Calculated properties

When the neutral Ga vacancy (site 2 of 8) in ordered GaSe0.375S0.625 in P1 (relative to the pure elements, supercell of 32 atoms) is calculated with HSE06+D3(BJ) (remark: doubtful: it includes the strain energy of another functional's geometry), the formation energy is 2.81 eV.
When Mg2NiPdO6 in R3 is calculated with r2SCAN (remark: doubtful: two programs disagree under PBEsol), the m_h* (harmonic average over directions) is 4.073 m₀.
We ran HISS on YbFeGe in C2/m and found that its theoretical energy band gap is 0.00 eV.
We ran r2SCAN on the (1 0 0) surface of SrMg2PtGa in I4mm (4.4 Å thick film) and found that its γ_surf is 0.85 J/m^2.
We ran HSE06 on Br at the Se position (site 2 of 3) in HfSn3S5Se3 in Cm (1/6 substitution) and found that its theoretical width of the largest electronic gap close to E_F is 1.052 eV and its theoretical gap between the highest occupied and lowest unoccupied levels is 0.000 eV.
We ran r2SCAN on a neutral Cs vacancy in Cs2SeF2Cl4 in I4/mmm (36-atom cell) and found that its average outward relaxation of the first-neighbor shell around the defect is 0.045 Å and its maximum atomic displacement in the host lattice is 0.166 Å.
We ran r²SCAN+rVV10 on SrLa2Sn2 in P4/mbm and found that its DOS within ~0.4 eV of E_F is 0.649 states/eV per atom.
When YFeRuAsP in C2 is calculated with HSE06, the V/N is 15.4 Å3/atom.
When the (1 0 1) surface of V8Au in I4/mmm (8.7 Å thick film) is calculated with PBEsol, the γ_surf is 2.78 J/m^2.
We ran SevenNet-l3i5 (machine-learned potential) on neutral antisite Ca on the Pd sublattice in CaPdGa2Ge in I4mm (relative to the pure elements, supercell of 25 atoms) and found that its formation energy is 2.07 eV.
We ran mBEEF on a neutral B vacancy (4-fold site) in VB3 in R-3m (32-atom cell) and found that its DOS within ~0.4 eV of E_F is 0.299 states/eV per atom.
When Nb4GaC2P in P-6m2 is calculated with r2SCAN, the DOS within ~0.4 eV of E_F is 0.366 states/eV per atom.
When a neutral Ga-on-Al antisite (site 2 of 4) in InGaAl4As6 in Pm (24-atom cell) is calculated with r2SCAN, the average outward relaxation of the first-neighbor shell around the defect is 0.004 Å and the maximum atomic displacement in the host lattice is 0.005 Å.
When NiCu4 in I4/mmm is calculated with EAM (force field) (remark: without LO-TO splitting), the highest Γ-point phonon frequency is 252 1/cm.
We ran PBE0 on Cl at the Br position in Cs2TlTiBr6 in I4/mmm (1/18 substitution) and found that its cell spin magnetic moment is 3 Bohr magnetons and its maximum local spin moment is 0.912 Bohr magnetons.
When Ta7Nb7V7C12P2 in R3 (distant pair) is calculated with HSE12s+SOC, the DOS within ~0.4 eV of E_F is 0.380 states/eV per atom.